Simulation summary

Within PBE, InAg2AuO2 [P21/m] (remark: doubtful: the cell and its end members may not have kept one structure) is found to have a formation energy referenced to the Pmma phases of InAu3O2 and InAg3O2 of -25.17 meV/atom.